SevenNet-0+D3(BJ) (machine-learned potential) run on InGaSe2 in #160 finished: shear modulus (Hill average) = 13.98 GPa, Young's modulus (Hill average) = 36.45 GPa, elastic constant C11 = 69.31 GPa, elastic constant C12 = 29.24 GPa, elastic constant C13 = 12.32 GPa, elastic constant C33 = 44.26 GPa
PBE run on CdZnO2 in #156 finished: shear modulus (Hill average) = 26.25 GPa, Young's modulus (Hill average) = 72.62 GPa, elastic constant C11 = 133.7 GPa, elastic constant C12 = 80.52 GPa, elastic constant C13 = 83.16 GPa, elastic constant C33 = 180.3 GPa
PBE run on Ga3PAs2 in #119, on the lattice of In3PAs2 (remark: doubtful) finished: shear modulus (Hill average) = 27.58 GPa, Young's modulus (Hill average) = 54.01 GPa, elastic constant C11 = 55.53 GPa, elastic constant C12 = -4.70 GPa, elastic constant C13 = 0.66 GPa, elastic constant C33 = 51.33 GPa
PBEsol run on Na2AgAl3O6 in C2/c finished: shear modulus (Hill average) = 70.69 GPa, Young's modulus (Hill average) = 182.7 GPa, highest zone-centre vibration of the computed cell = 649.3 cm⁻¹, energy relative to the C2/m order with 67% unlike pairs = -7.281 meV/atom, Poisson's ratio (Hill average) = 0.292, longitudinal speed of sound in a polycrystal = 7.208 km/s
PBE run on 3R-copper aluminum dioxide finished: shear modulus (Hill average) = 80.71 GPa, Young's modulus (Hill average) = 207.9 GPa, elastic constant C11 = 278.0 GPa, elastic constant C12 = 69.58 GPa, elastic constant C13 = 78.85 GPa
r2SCAN run on inverse perovskite barium lithium hydride finished: shear modulus (Hill average) = 40.58 GPa, Young's modulus (Hill average) = 90.38 GPa, elastic constant C11 = 88.54 GPa, elastic constant C12 = 14.21 GPa, elastic constant C44 = 43.03 GPa
vdW-DF-cx run on KNaAl2Te4 in I422 finished: shear modulus (Hill average) = 14.89 GPa, Young's modulus (Hill average) = 37.17 GPa, elastic constant C11 = 36.53 GPa, elastic constant C12 = 18.33 GPa, elastic constant C13 = 11.16 GPa
MACE-MPA-0 (machine-learned potential) run on CuGaO2 (copper(I) gallium oxide) in #160 finished: shear modulus (Hill average) = 24.98 GPa, Young's modulus (Hill average) = 68.99 GPa, elastic constant C11 = 188.2 GPa, elastic constant C12 = 128.9 GPa, elastic constant C13 = 63.67 GPa, elastic constant C33 = 89.74 GPa